Simulation summary

Crystal  Space group  Case  Theory  Remark  Pair binding energy (positive when binding is favorable) [eV]
Cu  Fm-3m  pair of substitutional silver (replacing copper) and interstitial hydrogen atoms, supercell of 108 sites, pair distance 2.05 Å, 4 shared host neighbours, H with 5 neighbouring Cu  RPBE on rescaled r2SCAN geometries  not checked against measurements  -0.087